DFT results

The (110) surface of HfIrCuAl [F-43m] (4.4 Å film) was studied in r2SCAN+SOC, where its surface formation energy equals 1.81 J m-2.
Within HSE06, the (100) surface plane of WNbB [No. 63] (6.5-Å-thick slab) (remark: doubtful: it includes the strain energy of another functional's geometry) is found to have a surface formation energy of 4.29 J m-2.
Within HSE06, the (110) surface plane of Sn3CdSe4 [No. 123] (11.8-Å-thick slab) (remark: doubtful: it includes the strain energy of another functional's geometry) is found to have a surface formation energy of 0.07 J m-2.
Within r2SCAN+SOC, the (110) surface plane of ZnAu2Hf [No. 225] (9.2-Å-thick slab) is found to have a surface formation energy of 1.41 J m-2.
Within r2SCAN+SOC, the (001) surface plane of Ir2Si [No. 62] (11.5-Å-thick slab) is found to have a surface formation energy of 2.13 J m-2.
Within HISS+SOC, the (001) surface of La2CrO6 [C2/c] (16.0 Å film) (remark: doubtful: it includes the strain energy of another functional's geometry) is found to have a surface formation energy of 0.70 J m-2.
Within r2SCAN, the (10-10) surface plane of Y2BaS3 [No. 164] (10.3-Å-thick slab) is found to have a surface formation energy of 1.22 J m-2.
The (100) surface plane of CoHf3Ge2 [No. 62] (15.8-Å-thick slab) was studied in r2SCAN, where its surface formation energy equals 1.83 J m-2.
The (0001) surface plane of RhIr2 [No. 164] (13.2-Å-thick slab) was studied in r2SCAN, where its surface formation energy equals 2.47 J m-2.
The (10-10) surface of Ca6NiSb2 [P-62m] (14.2 Å film) was studied in r2SCAN, where its surface formation energy equals 0.56 J m-2.
The (001) surface plane of CuMn4S8 [No. 216] (9.2-Å-thick slab) was studied in HSE06 (remark: not the ground state; doubtful: it includes the strain energy of another functional's geometry), where its surface formation energy equals 0.23 J m-2.
The (10-10) surface plane of MoY6Sb2 [No. 189] (7.0-Å-thick slab) was studied in r2SCAN, where its surface formation energy equals 0.89 J m-2.
Within SOGGA, the (10-10) surface plane of HgSnS2 [No. 164] (12.6-Å-thick slab) (remark: doubtful: it includes the strain energy of another functional's geometry) is found to have a surface formation energy of 0.29 J m-2.
Within PBEsol, the (100) surface of U2Co2In [P4/mbm] (14.6 Å film) is found to have a surface formation energy of 1.90 J m-2.
Within MACE-MPA-0 (machine-learned potential), the (10-10) surface plane of Ga3NiIr2Ti3 [No. 189] (6.1-Å-thick slab) is found to have a surface formation energy of 2.20 J m-2.
Within PET-MAD-S 1.6 (machine-learned potential), the (110) surface plane of AgAuTa [No. 129] (4.0-Å-thick slab) is found to have a surface formation energy of 1.70 J m-2.
Within BLYP, the (11-20) surface plane of AuNb2C [No. 160] (4.7-Å-thick slab) (remark: doubtful: it includes the strain energy of another functional's geometry) is found to have a surface formation energy of 1.73 J m-2.
The (11-20) surface of Pd2Te3 [R-3m] (6.0 Å film) was studied in HSE06 (remark: doubtful: it includes the strain energy of another functional's geometry), where its surface formation energy equals 0.48 J m-2.
Within HISS, the (11-20) surface plane of ordered Hg0.75Zn0.25Te [No. 160] (6.8-Å-thick slab) (remark: doubtful: it includes the strain energy of another functional's geometry) is found to have a surface formation energy of 0.20 J m-2.
The (110) surface plane of CaIrO3-type CoNaF3 (8.5-Å-thick slab) was studied in PBEsol (remark: doubtful: the cell isn't fully relaxed), where its surface formation energy equals 0.58 J m-2.
The (100) surface plane of AuSrP [No. 109] (8.5-Å-thick slab) was studied in r2SCAN+D3(BJ), where its surface formation energy equals 1.16 J m-2.
The (11-20) surface plane of Sc2SbS [No. 160] (9.3-Å-thick slab) was studied in r2SCAN+SOC, where its surface formation energy equals 0.96 J m-2.
The (110) surface plane of Ni2TiSc [No. 123] (4.3-Å-thick slab) was studied in r2SCAN, where its surface formation energy equals 1.49 J m-2.
The (010) surface plane of AlInPAs [No. 25] (10.2-Å-thick slab) was studied in LDA (remark: doubtful: it includes the strain energy of another functional's geometry), where its surface formation energy equals 0.89 J m-2.
Within PET-OMat-S (machine-learned potential), the (11-20) surface plane of RhTaBaO6 [No. 149] (7.9-Å-thick slab) is found to have a surface formation energy of 0.53 J m-2.
Within HSE06, the (100) surface plane of AlMoSb [No. 107] (3.4-Å-thick slab) (remark: doubtful: it includes the strain energy of another functional's geometry) is found to have a surface formation energy of 1.81 J m-2.
The (001) surface plane of CrHf2N3 [No. 71] (4.6-Å-thick slab) was studied in HSEsol (remark: doubtful: it includes the strain energy of another functional's geometry), where its surface formation energy equals 3.40 J m-2.
The (001) surface of BaAgSi [P213] (6.8 Å film) was studied in r2SCAN, where its surface formation energy equals 0.78 J m-2.
The (100) surface plane of NaK2SbO4 [No. 82] (9.2-Å-thick slab) was studied in r2SCAN (remark: doubtful: it includes the strain energy of another functional's geometry), where its surface formation energy equals 0.38 J m-2.
The (11-20) surface plane of AlCrF6 [No. 148] (5.0-Å-thick slab) was studied in LDA (remark: doubtful: it includes the strain energy of another functional's geometry), where its surface formation energy equals 1.12 J m-2.
The (100) surface plane of ZnCa2NAs [No. 11] (12.7-Å-thick slab) was studied in PBEsol+D3 (remark: doubtful: it includes the strain energy of another functional's geometry), where its surface formation energy equals 1.07 J m-2.
The (110) surface plane of PbCa [No. 123] (12.6-Å-thick slab) was studied in r2SCAN+rVV10 (remark: doubtful: it includes the strain energy of another functional's geometry), where its surface formation energy equals 0.65 J m-2.